Simulation summary

compound, symmetry, case, theory, remark, result
gas-phase reaction SiMe3(NHSiMe3) + H2O → SiMe2(NHSiMe3)(OH) + CH4, -, -, transition-state theory on CCSD(T)//PBE0-D3(BJ), not checked against measurements; the barrier from the reactants' complex may be much higher, "lg(k′/s⁻¹) at 200 °C and 100 Pa coreactant partial pressure, pseudo-first-order -19.5; lg(k′/s⁻¹) at 300 °C and 100 Pa coreactant partial pressure, pseudo-first-order -15.8; lg(k′/s⁻¹) at 400 °C and 100 Pa coreactant partial pressure, pseudo-first-order -13.2"
amorphous In-Ga oxide (In:Ga = 1:1), -, "O atom (bonded to 4 In; 2.76 Å from the defect) at an O vacancy (charge +2; the missing O was bonded to 3 In; nearest metals In at 1.9 Å, In at 2.3 Å, In at 2.4 Å, In at 3.1 Å and Ga at 3.2 Å)", r2SCAN, "not checked against measurements; a learned potential made the glass; without the cell's charged background, about 0.2 eV higher per unit of positive charge; with the core hole its sign may differ", initial-state O 1s core-level binding energy shift relative to the O average in the defect-free film 0.48 eV; change in the atom's initial-state O 1s binding energy on introducing the defect 0.42 eV
the reaction cyclo[CH(SiCl3)CHCHCHCH]* → (Cp)* + SiCl3* on Si-terminated C54-TiSi2(111), -, -, rev-vdW-DF2, "this method missed its lab check; a lower path, on which other bonds change too, may exist", barrier height from the adsorbed reactant to the transition state 1.11 eV; E_TS − E(gas-phase reactant) 0.33 eV
"copper (100) surface, bare before adsorption, with 1.0 × 10¹⁴ N atoms/cm² adsorbed", -, "reaction N(g) → N(surface), A = 1.01 nm² per surface cell", r2SCAN+rVV10, this method missed its lab check, mean ΔE_rxn from zero up to this coverage -4.62 eV
the gas-phase dissociative electron attachment e⁻ + C2HCl3 → CCl2⁻ + CHCl, -, parent molecule: trichloroethylene, B2GP-PLYP-D3(BJ)//ωB97X-D3(BJ), not checked against measurements; a ground state's spin is unsure, thermochemical reaction threshold ΔE(0 K) 4.28 eV
wurtzite GaN co-doped with Mg (8.33% of cation sites) and Zr (8.33% of cation sites), -, "(0001) thin film under 0% biaxial strain, one quasirandom Ga40Mg4Zr4N48 supercell", r2SCAN+rVV10, this method missed its lab check, electronic dielectric constant in the basal plane 5.60; out-of-plane optical dielectric constant (parallel to c) 5.77
diamond cubic Si, "Fd-3m, #227", "As_Si–Zn_Si, charge +1, spin 1, about C3v symmetry, nucleus: Si with 4 Si at 2.35 to 2.36 Å, 5.95 Å from the atom with the most spin, mean of 3 alike", PBEsol on HSE06 geometries, the ground state is unsure; probably depends on the cell's size, atomic spin population (Voronoi partitioning) 0.021 electrons
clean α-Al2O3(0001) surface, -, "C atom (bonded to H, C and N; C-C 1.37 Å, C-N 1.37 Å) of intact adsorbed pyrrole, adsorbed at an areal density of 0.73/nm²", HSE06 ΔSCF on r2SCAN+rVV10 geometries, -, C 1s XPS binding energy referred to the vacuum level of the surface before adsorption and calibrated to a single measured peak 290.78 eV